r²SCAN predicts that Rh on Mg's site in MgO [Fm-3m] (net spin 1 μB at charge 0 and 2 μB at charge -1) (remark: such barriers missed their lab check, and real ones can be far lower) has a ΔE<sub>b</sub> for electron capture, q = 0 (classical, from potential energy curves along the configuration coordinate) of 0.03 eV, a Marcus barrier for conduction-band electron capture by the 0 charge state of 0.05 eV and an E<sub>b</sub> (Marcus), hole capture, q = -1 of 0.82 eV. HSE06 predicts that N substituting for O (NO) in polar orthorhombic hafnium dioxide [Pca2<sub>1</sub>, no. 29] (4-coordinate O site, mean O–Hf bond length 2.18 Å, spin-only moments 0 μB (charge +5) and 1 μB (charge +4), charge +5 in a higher-lying local minimum) (remark: it has rearranged away from the named sites; one charge is never the lowest (negative U); an unsure charge correction; a lower structure may be missing; such barriers missed their lab check, and real ones can be far lower) has a height of the crossing point above the initial-state minimum in the configuration coordinate diagram, hole capture at q = +4 of 0.24 eV and an E<sub>b</sub> (Marcus), hole capture, q = +4 of 0.23 eV. r²SCAN predicts that a vacancy–C defect pair (VSi–CSi) in 4H-silicon carbide (hexagonal and quasi-cubic Si sites, net spin 0 μB at charge 0 and 1 μB at charge -1, metastable configuration at charge -1) (remark: the spin is unsure; may be a broken-symmetry spin state; from an extrapolated curve; such barriers missed their lab check, and real ones can be far lower) has a ΔE<sub>b</sub> for electron capture, q = 0 (classical, from potential energy curves along the configuration coordinate) of 1.42 eV. HSE06 predicts that a vacancy–Ti defect pair (VN–TiSi) in β-silicon nitride (3-coordinate N site, mean N–Si bond length 1.73 Å, spin-only moments 0 μB (charge -1) and 1 μB (charge -2), charge -2 in a higher-lying local minimum) (remark: such barriers missed their lab check, and real ones can be far lower) has a ΔE<sub>b</sub> for electron capture, q = -1 (classical, from potential energy curves along the configuration coordinate) of 0.36 eV and a Marcus barrier for conduction-band electron capture by the -1 charge state of 0.36 eV. DD-r2SCAN gives Ca on Ga's site next to a vacancy of Ga in beta-Ga2O3 [C2/m] (on the Ga site with 4 O neighbours at a mean 1.84 Å and the Ga site with 4 O neighbours at a mean 1.84 Å, net spin 3 μB at charge +3 and 4 μB at charge +2) (remark: it has rearranged away from the named sites; the same atoms are lower as another defect; the spin is unsure; one charge is never the lowest (negative U); one vibration describes it poorly; the host also self-traps holes; such barriers missed their lab check, and real ones can be far lower) a height of the crossing point above the initial-state minimum in the configuration coordinate diagram, hole capture at q = +2 of 0.40 eV. r²SCAN gives Ag substituting for Al (AgAl) in wurtzite aluminum nitride [P6<sub>3</sub>mc, no. 186] (total magnetic moment 1 μB for q = -1 and 0 μB for q = -2) (remark: the carrier changes its orbital on the way; from an extrapolated curve; such barriers missed their lab check, and real ones can be far lower) a height of the crossing point above the initial-state minimum in the configuration coordinate diagram, hole capture at q = -2 of 0.77 eV. HISS predicts that a P–C defect pair (PGe–CGe) in diamond-cubic germanium [Fd-3m, no. 227] (total magnetic moment 1 μB for q = 0 and 0 μB for q = -1) (remark: the pair isn't bound at some charges; such barriers missed their lab check, and real ones can be far lower) has a ΔE<sub>b</sub> for electron capture, q = 0 (classical, from potential energy curves along the configuration coordinate) of 0.00 eV, a Marcus barrier for conduction-band electron capture by the 0 charge state of 0.00 eV and an E<sub>b</sub> (Marcus), hole capture, q = -1 of 0.69 eV. r²SCAN predicts that P substituting for O (PO) in tetragonal rutile stannic oxide (net magnetization 0 μB (q = +7), 1 μB (q = +6), metastable geometry for q = +6) (remark: it has rearranged away from the named sites; one charge is never the lowest (negative U); an unsure charge correction; such barriers missed their lab check, and real ones can be far lower) has a height of the crossing point above the initial-state minimum in the configuration coordinate diagram, hole capture at q = +6 of 0.04 eV. DD-r2SCAN predicts that a vacancy–Sn defect pair (VGa–SnGa) in cubic gallium(III) arsenide (total magnetic moment 1 μB for q = -1 and 0 μB for q = -2) (remark: from an extrapolated curve; such barriers missed their lab check, and real ones can be far lower) has a ΔE<sub>b</sub> for electron capture, q = -1 (classical, from potential energy curves along the configuration coordinate) of 0.25 eV, a Marcus barrier for conduction-band electron capture by the -1 charge state of 0.60 eV and an E<sub>b</sub> (Marcus), hole capture, q = -2 of 0.19 eV. HISS predicts that Mo substituting for Ge (MoGe) in rutile germanium oxide (total magnetic moment 1 μB for q = +1 and 2 μB for q = 0) (remark: such barriers missed their lab check, and real ones can be far lower) has a ΔE<sub>b</sub> for electron capture, q = +1 (classical, from potential energy curves along the configuration coordinate) of 0.46 eV, a Marcus barrier for conduction-band electron capture by the +1 charge state of 0.46 eV, a height of the crossing point above the initial-state minimum in the configuration coordinate diagram, hole capture at q = 0 of 0.95 eV and an E<sub>b</sub> (Marcus), hole capture, q = 0 of 0.90 eV. HISS gives Mg substituting for Zr (MgZr) in monoclinic zirconium oxide (total magnetic moment 0 μB for q = 0 and 1 μB for q = -1) (remark: a lower electronic state was found; one charge is never the lowest (negative U); one vibration describes it poorly; from an extrapolated curve; such barriers missed their lab check, and real ones can be far lower) a ΔE<sub>b</sub> for electron capture, q = 0 (classical, from potential energy curves along the configuration coordinate) of 0.06 eV and a Marcus barrier for conduction-band electron capture by the 0 charge state of 0.00 eV. DD-r2SCAN gives Fe substituting for Si (FeSi) in Si<sub>2</sub>N<sub>2</sub>O (disilicon dinitride oxide) [Cmc2<sub>1</sub>, no. 36] (total magnetic moment 5 μB for q = -1 and 4 μB for q = -2) (remark: such barriers missed their lab check, and real ones can be far lower) a ΔE<sub>b</sub> for electron capture, q = -1 (classical, from potential energy curves along the configuration coordinate) of 0.89 eV and a Marcus barrier for conduction-band electron capture by the -1 charge state of 0.75 eV. HISS gives C on Si's site next to S on Si's site in diamond cubic Si [Fd-3m] (net spin 1 μB at charge +1 and 0 μB at charge 0) (remark: from an extrapolated curve; such barriers missed their lab check, and real ones can be far lower) a height of the crossing point above the initial-state minimum in the configuration coordinate diagram, hole capture at q = 0 of 0.67 eV. HSE06 gives Mo on Al's site in α-Al2O3 [R-3c] (net spin 1 μB at charge +2 and 2 μB at charge +1) (remark: from an extrapolated curve; such barriers missed their lab check, and real ones can be far lower) a height of the crossing point above the initial-state minimum in the configuration coordinate diagram, hole capture at q = +1 of 0.28 eV. DD-r2SCAN predicts that Ga on Zn's site next to a vacancy of O in wurtzite ZnO [P63mc] (net spin 0 μB at charge +3 and 1 μB at charge +2, in a metastable form at charge +2) (remark: one charge is never the lowest (negative U); the pair isn't bound at some charges; from an extrapolated curve; such barriers missed their lab check, and real ones can be far lower) has a ΔE<sub>b</sub> for electron capture, q = +3 (classical, from potential energy curves along the configuration coordinate) of 0.00 eV, a Marcus barrier for conduction-band electron capture by the +3 charge state of 0.00 eV and an E<sub>b</sub> (Marcus), hole capture, q = +2 of 0.29 eV. DD-r2SCAN predicts that C on La's site in hexagonal La2O3 [P-3m1] (net spin 1 μB at charge 0 and 0 μB at charge -1, in a metastable form at charge 0) (remark: it has rearranged away from the named sites; one charge is never the lowest (negative U); one vibration describes it poorly; the host also self-traps holes; from an extrapolated curve; such barriers missed their lab check, and real ones can be far lower) has a height of the crossing point above the initial-state minimum in the configuration coordinate diagram, hole capture at q = -1 of 0.37 eV. HISS gives Ca substituting for Y (CaY) in C-type yttrium(III) oxide (6-coordinate Y site, mean Y–O bond length 2.28 Å, spin-only moments 1 μB (charge 0) and 0 μB (charge -1)) (remark: the same atoms are lower as another defect; the host also self-traps holes; from an extrapolated curve; such barriers missed their lab check, and real ones can be far lower) a height of the crossing point above the initial-state minimum in the configuration coordinate diagram, hole capture at q = -1 of 0.01 eV and an E<sub>b</sub> (Marcus), hole capture, q = -1 of 0.01 eV. HSE06 predicts that a vacancy–Al defect pair (VO–AlSi) in α-quartz silicon dioxide [P3<sub>2</sub>21, no. 154] (net magnetization 0 μB (q = +1), 1 μB (q = 0), metastable geometry for q = +1) (remark: it has rearranged away from the named sites; one charge is never the lowest (negative U); the carrier changes its orbital on the way; one vibration describes it poorly; such barriers missed their lab check, and real ones can be far lower) has a height of the crossing point above the initial-state minimum in the configuration coordinate diagram, hole capture at q = 0 of 0.11 eV and an E<sub>b</sub> (Marcus), hole capture, q = 0 of 0.06 eV. DD-r2SCAN gives C on O's site next to interstitial H in bixbyite In2O3 [Ia-3] (net spin 1 μB at charge +2 and 0 μB at charge +1) (remark: it has rearranged away from the named sites; one charge is never the lowest (negative U); a lower electronic state was found; the host also self-traps holes; such barriers missed their lab check, and real ones can be far lower) a height of the crossing point above the initial-state minimum in the configuration coordinate diagram, hole capture at q = +1 of 0.84 eV and an E<sub>b</sub> (Marcus), hole capture, q = +1 of 0.59 eV. HSE06 predicts that B on Ga's site next to Fe on Ga's site in wurtzite GaN [P63mc] (net spin 5 μB at charge 0 and 4 μB at charge -1) (remark: such barriers missed their lab check, and real ones can be far lower) has a ΔE<sub>b</sub> for electron capture, q = 0 (classical, from potential energy curves along the configuration coordinate) of 0.01 eV, a Marcus barrier for conduction-band electron capture by the 0 charge state of 0.00 eV, a height of the crossing point above the initial-state minimum in the configuration coordinate diagram, hole capture at q = -1 of 1.91 eV and an E<sub>b</sub> (Marcus), hole capture, q = -1 of 1.83 eV. DD-r2SCAN gives Zn on Ti's site in anatase TiO2 [I41/amd] (net spin 2 μB at charge +2 and 1 μB at charge +1) (remark: the same atoms are lower as another defect; the host also self-traps holes; from an extrapolated curve; such barriers missed their lab check, and real ones can be far lower) a height of the crossing point above the initial-state minimum in the configuration coordinate diagram, hole capture at q = +1 of 0.05 eV and an E<sub>b</sub> (Marcus), hole capture, q = +1 of 0.06 eV. HISS predicts that As substituting for In (AsIn) in ZB indium(III) phosphide (total magnetic moment 1 μB for q = +1 and 0 μB for q = 0) (remark: from an extrapolated curve; such barriers missed their lab check, and real ones can be far lower) has a ΔE<sub>b</sub> for electron capture, q = +1 (classical, from potential energy curves along the configuration coordinate) of 0.18 eV. HSE06 gives Zn on Hf's site in HfSiO4 [I41/amd] (net spin 0 μB at charge 0 and 1 μB at charge -1, in a metastable form at charge -1) (remark: a lower electronic state was found; one charge is never the lowest (negative U); one vibration describes it poorly; such barriers missed their lab check, and real ones can be far lower) a height of the crossing point above the initial-state minimum in the configuration coordinate diagram, hole capture at q = -1 of 0.45 eV. HISS predicts that Sn on In's site next to Zn on Ga's site in InGaZnO4 [P2/m] (with its cations ordered, on the In site with 6 O neighbours at a mean 2.19 Å, net spin 1 μB at charge +1 and 0 μB at charge 0) (remark: such barriers missed their lab check, and real ones can be far lower) has a ΔE<sub>b</sub> for electron capture, q = +1 (classical, from potential energy curves along the configuration coordinate) of 0.62 eV, a Marcus barrier for conduction-band electron capture by the +1 charge state of 0.79 eV, a height of the crossing point above the initial-state minimum in the configuration coordinate diagram, hole capture at q = 0 of 0.01 eV and an E<sub>b</sub> (Marcus), hole capture, q = 0 of 0.02 eV.